## Mg(NH2)Br (C2221)
r2SCAN+rVV10 results
magnetic moment: 0.00 μB per atom

## LuRh3Ge2 (No. 191)
DFT-r2SCAN results
magnetic moment: 0.00 μB per atom

## hexagonal ZnIn2S4 (No. 186)
r2SCAN+rVV10 results
magnetic moment: 0.00 μB per atom

## EuCO3 (No. 62)
DFT-r2SCAN results
magnetic moment: 1.40 μB per atom

## Na2AgF4 (No. 14)
DFT-r2SCAN results
remark: the magnetic order is undecided
magnetic moment: 0.14 μB per atom

## Sc2NiRh5B2 (No. 127)
DFT-r2SCAN results
magnetic moment: 0.17 μB per atom

## TaBO4 (No. 31)
DFT-r2SCAN results
magnetic moment: 0.00 μB per atom

## Cs2NiFeO4 (No. 36)
r2SCAN+rVV10 results
remark: the magnetic order is undecided
magnetic moment: 0.25 μB per atom

## CsBa2Fe2F11 (No. 139)
r2SCAN+U results
magnetic moment: 0.00 μB per atom

## FeHf2Ta3O12 (I-4m2)
DFT-PBE results
magnetic moment: 0.22 μB per atom

## Ba2Sb (No. 139)
r2SCAN+rVV10 results
magnetic moment: 0.00 μB per atom

## YAu9 (No. 83)
DFT-r2SCAN results
magnetic moment: 0.00 μB per atom

## Rb2OsSbO6 (No. 225)
DFT-r2SCAN results
magnetic moment: 0.00 μB per atom

## IrPS (No. 31)
DFT-PBE results
magnetic moment: 0.00 μB per atom

## LaPtSb (P4/nmm)
DFT-PBE results
magnetic moment: 0.00 μB per atom

## BaAgH3 (Pm-3m)
DFT-HSE06 results
magnetic moment: 0.00 μB per atom

## La2Ir3Si2 (No. 38)
DFT-PBE results
magnetic moment: 0.00 μB per atom

## ZrIn3 (I4/mmm)
DFT-PBE results
magnetic moment: 0.00 μB per atom

## RbFe2F6 (Fd-3m)
r2SCAN+rVV10 results
magnetic moment: 0.00 μB per atom

## RbNdTe4 (No. 125)
DFT-PBE results
remark: 4f moments left out
magnetic moment: 0.00 μB per atom

## LaMnO3 (No. 43)
DFT-PBE results
magnetic moment: 0.00 μB per atom

## BaP2N4 (Ama2)
DFT-r2SCAN results
magnetic moment: 0.00 μB per atom

## CsLiHg2S3 (No. 25)
r2SCAN+rVV10 results
magnetic moment: 0.00 μB per atom

## MnCrO3 (No. 204)
DFT-r2SCAN results
magnetic moment: 0.90 μB per atom

## BeNb2N4 (No. 82)
DFT-r2SCAN results
magnetic moment: 0.00 μB per atom

## C6H3N2Br5 (No. 1)
PBE+D3 results
magnetic moment: 0.00 μB per atom

## CaLa3Bi3Te (No. 123)
DFT-r2SCAN results
magnetic moment: 0.00 μB per atom

## Li5Fe3Ga2O10 (Pm)
r2SCAN+U results
magnetic moment: 0.00 μB per atom

## Mn8FeGe (I41/amd)
DFT-r2SCAN results
magnetic moment: 0.00 μB per atom

## Ra3(O2)F4 (No. 71)
r2SCAN+rVV10 results
magnetic moment: 0.00 μB per atom

## Zr6Rh2Ag (I4/mcm)
DFT-r2SCAN results
magnetic moment: 0.00 μB per atom

## LiSiBO4 (No. 1)
DFT-r2SCAN results
magnetic moment: 0.00 μB per atom